DFT results

GeSi7 [Cmm2], (010) surface, 19.0 Å film, hydrogen-capped by LDA → EA 4.15 eV